Within PW91, Zn3CdO4 in No. 38 is found to have an electron effective mass m* of 0.11 m0. half-Heusler FeTaSb (+3% axial strain along [110] at fixed cross-section) was studied in DFT (LDA), where its electron effective mass m* equals 0.34 m0. Within DFT-PBEsol, a sheet of InSe (indium(II) selenide) is found to have an electron effective mass m* of 0.17 m0. Within PBEsol+D3(BJ), B1 magnesium monoxide (+3% axial strain along [111] at fixed cross-section) is found to have an electron effective mass m* of 0.33 m0. Within rev-vdW-DF2, GeBiSb3Te7 in P3m1 (-1.2% biaxial strain in the (0001) plane) (remark: doubtful: the gap is so narrow that the bands may be inverted) is found to have an electron effective mass m* of 0.10 m0. Within DFT-PBEsol, MgH4As2O8 in No. 2 is found to have an electron effective mass m* of 0.54 m0. Within DFT-PBEsol, Zn5S4Se in No. 119 (-1.2% biaxial strain parallel to (001)) is found to have an electron effective mass m* of 0.15 m0. Within DFT-PBEsol, In2Sc2YN5 in No. 38 is found to have an electron effective mass m* of 0.28 m0. Within DFT-PBEsol, NaN3 (sodium azide) in No. 12 (3 GPa) is found to have an electron effective mass m* of 1.05 m0. A sheet of WMoSe4 (+1% biaxial strain in its plane) was studied in PBE+SOC, where its electron effective mass m* equals 0.42 m0. Experiment gives BaTiO3 (P4mm) an electron mass of 6.5 m_e (n-type). cubic barium metatitanate (-0.75% biaxial strain parallel to (001)) was studied in optB88-vdW, where its electron effective mass m* equals 0.59 m0. ScIn2GaO6 in R3 was studied in DFT-PBEsol, where its electron effective mass m* equals 0.27 m0. Within DFT-PBEsol, a sheet of Sn3GeSSe7 (remark: doubtful) is found to have an electron effective mass m* of 0.35 m0. Within PBE+D3(BJ), W2S3Te in No. 44 is found to have an electron effective mass m* of 0.44 m0. LuY2LaO6 in No. 6 ([001], [010] shear strain component = +4.5%) was studied in DFT-PBEsol, where its electron effective mass m* equals 1.13 m0. Zn2Mg2TeSe3 in No. 42 was studied in DFT-PBE, where its electron effective mass m* equals 0.14 m0.